{"compound": "TiWAl3Sn", "space_group": "Fdd2", "method": "PET-OMAD-S (machine-learned potential)", "bulk modulus [GPa]": 91}
{"compound": "FeB-type HfSi", "space_group": "Pnma", "system": "(100) surface, 13.6 Å film", "method": "DFT-PBE", "density of states within about 0.2 eV of the Fermi level [states/eV per atom]": 0.468}
{"compound": "Ta2Nb2CN3", "space_group": "P3m1", "method": "DFT-PBE", "density of states within about 0.4 eV of the Fermi level [states/eV per atom]": 0.329}
{"compound": "Al3InAs4", "space_group": "P-43m", "method": "DFT (LDA)", "highest zone-centre vibration of the computed cell [cm⁻¹]": 366.0}
{"compound": "wurtzite gallium(III) arsenide(11-20) slab", "space_group": "P6_3mc", "system": "10.2 Å film", "method": "DFT-PBE", "ionization potential [eV]": 5.1, "measured": "GaAs (F-43m): ionisation energy 5.56 eV"}
{"compound": "Ba3Sr2Ta2Nb2O15", "space_group": "P3m1", "system": "neutral Nb_i defect, 24-atom cell, from the pure elements", "method": "DFT-PBE", "remark": "doubtful: it includes the strain energy of another functional's geometry", "defect formation energy [eV]": 2.7}
{"compound": "pyrite-type copper disulfide", "method": "PBE+D3", "calculated band gap [eV]": 0.0, "measured": "band gap 0 eV (pyrite, a metal, no gap)"}
{"compound": "MnCoP", "space_group": "Pnma", "system": "(010) surface, 6.9 Å film", "method": "WC", "density of states within about 0.2 eV of the Fermi level [states/eV per atom]": 0.672, "spin polarisation near the Fermi level [%]": -8.59, "largest spin moment on one atom [μB]": 3.437}
{"compound": "Si2CGe", "space_group": "P-4m2", "system": "neutral C_i defect, 32-atom cell, from the pure elements", "method": "DFT-PBE", "defect formation energy [eV]": 0.7}
{"compound": "TaNbN", "space_group": "P4/nmm", "system": "(100) surface, 4.7 Å film", "method": "DFT-PBE", "remark": "doubtful: it includes the strain energy of another functional's geometry", "surface energy [J/m²]": 2.5}
{"compound": "AgZr2", "space_group": "I4/mmm", "method": "DFT-PBE", "energy of formation [eV per atom]": -0.1}
{"compound": "FeCoB2(010) slab", "space_group": "Pmc2_1", "system": "11.7 Å film", "method": "DFT-PBEsol", "density of states within about 0.2 eV of the Fermi level [states/eV per atom]": 0.729, "spin polarisation near the Fermi level [%]": -36.82, "largest spin moment on one atom [μB]": 1.960}
{"compound": "NiCu6", "space_group": "C2/m", "method": "DFT-PBEsol", "remark": "doubtful: it includes the strain energy of another functional's geometry", "energy of formation [eV per atom]": 0.0}
{"compound": "Sn2Si3CGe4(010) slab", "space_group": "Cm", "system": "3.9 Å film", "method": "DFT-PBE", "surface energy [J/m²]": 0.5}
{"compound": "Al3In3Se4S2", "system": "sheet", "method": "PET-OMAD-S (machine-learned potential)", "energy of mixing from In3Se2S and Al3Se2S as such sheets [meV/atom]": -9.349}
{"compound": "CuPt-ordered Ga2PAs(11-20) slab", "space_group": "R3m", "system": "7.8 Å film", "method": "revPBE", "surface energy [J/m²]": 0.5}
{"compound": "AlBN2", "system": "sheet", "method": "PBE+D3", "highest zone-centre vibration of the computed cell [cm⁻¹]": 1289}
{"compound": "InGaSbAs", "space_group": "P3m1", "system": "(11-20) surface, 4.2 Å film", "method": "DFT (LDA)", "mean distance to the nearest neighbour [Å]": 2.485, "distance between the film's outermost nuclei [Å]": 3.130, "shortest distance between two atoms [Å]": 2.381}
{"compound": "KSn2AsBr2", "space_group": "P-6m2", "method": "DFT-PBE", "lowest optical phonon at the zone centre (negative if imaginary) [cm⁻¹]": 42.99}
{"compound": "pyrite-type silicon diphosphide(001) slab", "system": "5.7 Å film", "method": "DFT-PBE", "work function [eV]": 4.7}
{"compound": "InGa2AlSb4(11-20) slab", "space_group": "R3m", "system": "8.8 Å film", "method": "DFT (r2SCAN)", "mean distance to the nearest neighbour [Å]": 2.670, "distance between the film's outermost nuclei [Å]": 7.685, "shortest distance between two atoms [Å]": 2.632}
{"compound": "LaRu2P2(101) slab", "space_group": "I4/mmm", "system": "7.6 Å film", "method": "DFT-PBE", "mean distance to the nearest neighbour [Å]": 2.470, "distance between the film's outermost nuclei [Å]": 6.467, "shortest distance between two atoms [Å]": 2.273}
{"compound": "nickel disilicide (NiSi2)", "space_group": "Fm-3m", "system": "Au_Ni defect, 1 in 8", "method": "SCAN", "density of states within about 0.4 eV of the Fermi level [states/eV per atom]": 0.301}
{"compound": "Ir2ZnSi2", "space_group": "P-3m1", "method": "DFT-PBE", "volume [Å³ per atom]": 15}